- ZrO2:Ge (Pca2₁, Ge on 6.25% of cation sites), ε = -1% (biaxial), (111) film, Zr30Ge2O64 SQS supercell, uniform P reversal along the tetragonal-mediated path: r2SCAN (remark: not checked against measurements) barrier height for polarization switching 12.3 meV per formula unit, energy difference between the reversed and initial states at fixed dopant positions 4.8 meV per formula unit, half of the polarisation reversal 2P_s along the c-axis 42.4 μC cm⁻²
- bare Ru(0001) surface relative to amorphous SiO2 with 4.1 OH nm⁻², initial uptake of tricarbonyl(trimethylenemethane)ruthenium after the inhibitor butylphosphonic acid (100 Pa; a layer with a one-molecule gap in each cell wherever it stays), precursor pressure of 10 Pa: transition-state theory on rev-vdW-DF2//r²SCAN+rVV10 (no better than guessing on published processes) (remark: this method missed its lab check on sticking probabilities; first steps on ideal surfaces, not a film's selectivity; one patch of a glass that a learned potential made; the reference surface relaxed to a lower form; the slab has a lower form; this approach missed its lab check on selectivity; uptake on Ru(0001) is rough; uptake on SiO2 may be too high) base-10 logarithm of the uptake rate on Ru(0001) relative to SiO2 at 150 °C -9.6, base-10 logarithm of the uptake rate on Ru(0001) relative to SiO2 at 250 °C -7.7
- alpha-germanium monoselenide (Pnma), P(Se): DD-RSH-CAM (remark: this method missed its lab check) most positive stable charge 0.00 e, lowest stable net charge -1 e
- the gas-phase dissociative ionization e⁻ + Si(GeH3)Cl3 → SiCl3 + GeH3⁺ + 2 e⁻: B2GP-PLYP-D3(BJ)//ωB97X-D3(BJ) (remark: not checked against measurements) thermochemical onset at 0 K 11.09 eV
- polar orthorhombic ZrO2 (space group 29) with cation-site Y at 6.25% and compensating O vacancies on 1.56% of the O sublattice, biaxially strained (+1%) (001) film, one Zr30Y2O63 special quasi-random supercell, monodomain state, direction 1 the long axis and direction 3 the polar axis, with P measured from fluorite: PBEsol (remark: not checked against measurements) stiffness tensor element c44 74 GPa, stiffness tensor element c55 66 GPa, stiffness tensor element c66 97 GPa
- BaZrO3 with the defect pyrochlore structure, stress-free, space group Fd-3m: r²SCAN+rVV10 (remark: not checked against measurements; the defect-pyrochlore cell's phonons weren't tested) mean barium–ligand distance 2.684 Å, effective coordination number of Ba 6, mean zirconium–ligand distance 2.109 Å, effective coordination number of Zr 6
- vacant O site at the 180° domain wall lying in the (010) plane of the polar o-phase (Pca2₁) of HfO2, tetragonal mode in phase across the wall, in-register polar layers, +2 charge state, defect position (0.25, 0.25, 0.25) in nonpolar parent cell units, O site of coordination number 4, one defect every 53 Å² of wall, non-crossing wall motion (O within its cation tetrahedron): r²SCAN+rVV10 (remark: not checked against measurements; the wall slides freely from some places; uncorrected for its images' field, which can attract the wall) overall barrier to wall passage through the defect, lower-barrier direction 1.056 eV, overall energy barrier for the domain wall to pass the defect, harder direction 1.057 eV
- a-Si3N4 with 4.3 NH2/nm² and 4.3 NH/nm², MoO2Cl2 adsorbed on a full inhibitor layer of acetic acid (bound by AcOH + NH2* → C2H3O2* + NH3; 4.3 per nm²), less one molecule per cell,, 1.16 nm² supercell: r²SCAN+rVV10 (remark: not checked against measurements; one patch of a glass that a learned potential made; the slab has a lower form) ΔE_ads for the molecularly adsorbed state (negative = stable) -1.32 eV
- tungsten (Im-3m), fluorine hopping between interstitial positions: r²SCAN+rVV10 + harmonic transition-state theory on rescaled r²SCAN geometries and vibrations (remark: not checked against measurements; most of the impurity would be trapped at vacancies, so a measured diffusivity would be lower) base-10 logarithm of the diffusivity D (m²/s) at 100 °C -11.6, base-10 logarithm of the diffusivity D (m²/s) at 400 °C -9.6, base-10 logarithm of the diffusivity D (m²/s) at 800 °C -8.6, diffusion E_a (local Arrhenius slope, 400 °C) 0.34 eV, common logarithm of the diffusion frequency factor D₀ in m²/s at 400 °C -7.0
- non-crystalline InGaZnO4 with 6.9 surface OH groups per square nanometer, reaction BuSH → SBu* + H* (by S-H scission; BuSH = butanethiol), 10 Pa gas pressure, 1.16 nm² cell: transition-state theory on HSE06-D3(BJ)//r²SCAN+rVV10 (remark: r2SCAN+rVV10 missed its lab check on sticking probabilities; a lower path may exist; one patch of a glass that a learned potential made; the slab has a lower form; with estimated vibrations) lg(k/s⁻¹) for the reaction starting from the adsorbed state, 250 °C 7.9
- t-ZrO2:Ba (P42/nmc) with 3.12% Ba on the cation sublattice and 1.56% charge-compensating V_O on the O sublattice, film constrained in plane to the (001) net of the polar phase, biaxially strained by +1%, own lowest-energy orientation, alloy modeled by one Zr31BaO63 SQS: r2SCAN (remark: the same calculation in r2SCAN+rVV10 missed its lab check; the tetragonal cell is distorted, and is tetragonal only on average) total energy relative to the ferroelectric orthorhombic (Pca2_1) film 26.9 meV per formula unit
- amorphous phase of In-Ga-Zn-O with 1:2:1 cation stoichiometry, In atom (neighbours O at 2.07, 2.08, 2.28 and 2.40 Å; H at 1.81 Å; nearest metal Ga at 3.05 Å; 1.81 Å from the defect) at an O vacancy holding one H (charge +1; as H on metal; the missing O was bonded to 3 In and 1 Ga; nearest metals In at 1.9 Å, In at 2.5 Å, In at 2.6 Å, Ga at 2.7 Å and Zn at 3.0 Å): HSE06 on r²SCAN geometries (remark: such values missed their lab check, which had only other elements; a learned potential made the glass; includes a lasting rearrangement of the glass) ¹¹⁵In quadrupolar coupling constant C_Q 261 MHz, electric field gradient asymmetry parameter 0.18